Computed values

Compound & Symmetry & Case & Theory & Result \\
\hline
vacancy-ordered double perovskite PdRb$_2$Cl$_6$ & Fm$\bar{3}$m & - & the Bethe-Salpeter equation (on r2SCAN's bands) & binding energy of the lowest singlet exciton by the Bethe-Salpeter equation 1.208 eV; height of the lowest singlet exciton above the lowest triplet 323.7 meV \\
HgF$_2$ & P6$_3$mc & - & the Bethe-Salpeter equation (on r2SCAN's bands) & binding energy of the lowest singlet exciton by the Bethe-Salpeter equation 0.405 eV; height of the lowest singlet exciton above the lowest triplet 70.4 meV \\
SiHBr & C2/m & - & the Bethe-Salpeter equation (on r2SCAN's bands) & binding energy of the lowest singlet exciton by the Bethe-Salpeter equation 0.866 eV; height of the first bright exciton above the lowest singlet 0.000 meV; total oscillator strength of the first bright exciton 1.39 per nm³; best-polarised oscillator strength of the first bright exciton 4.2 per nm³; height of the lowest singlet exciton above the lowest triplet 221.8 meV \\
AlGaBr$_2$Cl$_2$ & Fmm2 & - & the Bethe-Salpeter equation (on r2SCAN's bands) & binding energy of the lowest singlet exciton by the Bethe-Salpeter equation 0.890 eV; height of the first bright exciton above the lowest singlet 0.000 meV; total oscillator strength of the first bright exciton 4.22 per nm³; best-polarised oscillator strength of the first bright exciton 12.6 per nm³; height of the lowest singlet exciton above the lowest triplet 897.6 meV \\
C$_2$ON$_2$ & Cmc2$_1$ & - & the Bethe-Salpeter equation (on r2SCAN's bands) & binding energy of the lowest singlet exciton by the Bethe-Salpeter equation 1.416 eV; height of the first bright exciton above the lowest singlet 157 meV; total oscillator strength of the first bright exciton 0.18 per nm³; best-polarised oscillator strength of the first bright exciton 0.5 per nm³; height of the lowest singlet exciton above the lowest triplet 1290.0 meV \\
ThCs$_2$Cl$_6$ & Fm$\bar{3}$m & gap: HSE06 & the Bethe-Salpeter equation (on r2SCAN's bands) & binding energy of the lowest singlet exciton by the Bethe-Salpeter equation 2.019 eV; height of the first bright exciton above the lowest singlet 340 meV; total oscillator strength of the first bright exciton 0.83 per nm³; best-polarised oscillator strength of the first bright exciton 0.8 per nm³; height of the lowest singlet exciton above the lowest triplet 179.8 meV \\
TaCeBaKO$_6$ & F$\bar{4}$3m & - & the Bethe-Salpeter equation (on r2SCAN's bands) & binding energy of the lowest singlet exciton by the Bethe-Salpeter equation 0.899 eV; height of the first bright exciton above the lowest singlet 323 meV; total oscillator strength of the first bright exciton 1.49 per nm³; height of the lowest singlet exciton above the lowest triplet 3.3 meV \\
NbCuCl$_6$ & R3 & - & the Bethe-Salpeter equation (on r2SCAN's bands) & binding energy of the lowest singlet exciton by the Bethe-Salpeter equation 0.603 eV; total oscillator strength of the first bright exciton 1.01 per nm³; height of the lowest singlet exciton above the lowest triplet 43.3 meV \\
TiNa$_2$O$_3$ & C2/c & gap: G0W0 & the Bethe-Salpeter equation (on r2SCAN's bands) & binding energy of the lowest singlet exciton by the Bethe-Salpeter equation 2.031 eV; height of the first bright exciton above the lowest singlet 182 meV; separation of the lowest singlet from the first that isn't dark 0.000 meV; total oscillator strength of the first bright exciton 0.52 per nm³; best-polarised oscillator strength of the first bright exciton 1.6 per nm³; height of the lowest singlet exciton above the lowest triplet 173.4 meV \\
I-MoCu$_2$S$_4$ & - & - & the Bethe-Salpeter equation (on r2SCAN's bands) & binding energy of the lowest singlet exciton by the Bethe-Salpeter equation 0.377 eV; separation of the lowest singlet from the first that isn't dark 103 meV; height of the lowest singlet exciton above the lowest triplet 222.2 meV \\
Mg4NF5 & Cmmm & - & the Bethe-Salpeter equation (on r2SCAN's bands) & binding energy of the lowest singlet exciton by the Bethe-Salpeter equation 0.940 eV; height of the first bright exciton above the lowest singlet 0.000 meV; total oscillator strength of the first bright exciton 0.74 per nm³; best-polarised oscillator strength of the first bright exciton 2.2 per nm³; height of the lowest singlet exciton above the lowest triplet 182.4 meV \\
cubic perovskite MgRbF$_3$ & - & - & the Bethe-Salpeter equation (on r2SCAN's bands) & binding energy of the lowest singlet exciton by the Bethe-Salpeter equation 1.406 eV; height of the first bright exciton above the lowest singlet 0.000 meV; separation of the lowest singlet from the first that isn't dark 0.000 meV; total oscillator strength of the first bright exciton 16.19 per nm³; best-polarised oscillator strength of the first bright exciton 16.2 per nm³; height of the lowest singlet exciton above the lowest triplet 268.7 meV \\